First-principles data

CoPd5 [P-6m2], +1.6% biaxial strain in the (0001) plane, other dimensions held | MVS | calculated band gap E_g: 0.00 eV
intermetallic CaLiGa3 [I-4m2] | LDA (VWN) | calculated band gap E_g: 0.00 eV